DFT results

revTPSS run on VNbTaN3 (P-6, hexagonal), (0001) plane strained biaxially by -1.5% (remark: doubtful: the k-mesh, or the interpolation on it, may be too coarse) finished: density of states within about 0.2 eV of the Fermi energy = 0.207 states/eV per atom
PBE+D3 run on BaLi2 (P6/mmm) finished: density of states within about 0.2 eV of the Fermi energy = 0.697 states/eV per atom, mean Fermi velocity ⟨v_F⟩ = 4.665 10⁵ m/s, G_VRH = 6.17 GPa, VRH Young's modulus = 15.28 GPa, C11 = 18.27 GPa, C12 = 6.30 GPa
PBEsol run on In2W2BC (Amm2, orthorhombic) finished: density of states within about 0.2 eV of the Fermi energy = 0.470 states/eV per atom
PBEsol run on W2IrNi (Pmmm) finished: density of states within about 0.2 eV of the Fermi energy = 0.702 states/eV per atom, mean Fermi velocity ⟨v_F⟩ = 3.956 10⁵ m/s
PBEsol run on LaSmSb2Te2 (P4mm, tetragonal), (100) plane strained biaxially by +0.75% finished: density of states within about 0.2 eV of the Fermi energy = 1.494 states/eV per atom, spin polarization near the Fermi level = 84.24 %, highest spin magnetic moment among all atomic sites = 5.322 μ_B, ΔE vs. the undeformed cell = 0.899 meV/atom, ⟨σ_∥⟩ (tension positive) = 0.657 GPa
LDA run on Al3Cu4 (C2/m, monoclinic), ε_biax = +2% in the (001) plane, all other strains zero finished: density of states within about 0.2 eV of the Fermi energy = 0.276 states/eV per atom
r²SCAN run on TiTe2 (titanium(IV) telluride), two-dimensional structure finished: density of states within about 0.2 eV of the Fermi energy = 0.404 states/eV per atom
optB86b-vdW run on D023 zirconium trialuminide finished: density of states within about 0.2 eV of the Fermi energy = 0.269 states/eV per atom
r²SCAN run on NbWO4 (Cmmm, orthorhombic), (001) plane strained biaxially by +1.5% finished: density of states within about 0.2 eV of the Fermi energy = 0.463 states/eV per atom
PBE+D3(BJ) run on InCu (Pm-3m, cubic) finished: density of states within about 0.2 eV of the Fermi energy = 0.413 states/eV per atom
PBEsol run on AlYSc2P4 (Pmmm, orthorhombic), at 5 GPa finished: density of states within about 0.2 eV of the Fermi energy = 0.123 states/eV per atom
AM05 run on NiPtGeSi (P21/m, monoclinic), at the lattice parameters of PtPdGeSi finished: density of states within about 0.2 eV of the Fermi energy = 0.379 states/eV per atom
PBEsol run on ZnAu (Pm-3m, cubic), at the lattice parameters of MnZn finished: density of states within about 0.2 eV of the Fermi energy = 0.209 states/eV per atom, mean Fermi velocity ⟨v_F⟩ = 15.03 10⁵ m/s
LAK run on TcOsO6 (P4/mmm, tetragonal) finished: density of states within about 0.2 eV of the Fermi energy = 0.280 states/eV per atom
PBEsol+SOC run on MoP2 (molybdenum diphosphide) (C2/m, monoclinic) finished: density of states within about 0.2 eV of the Fermi energy = 0.222 states/eV per atom
RPBE run on WSe3 (tungsten triselenide) (Pm-3m, cubic) finished: density of states within about 0.2 eV of the Fermi energy = 0.771 states/eV per atom, mean Fermi velocity ⟨v_F⟩ = 5.206 10⁵ m/s, G_VRH = 30.22 GPa, VRH Young's modulus = 79.27 GPa, C11 = 151.5 GPa, C12 = 29.42 GPa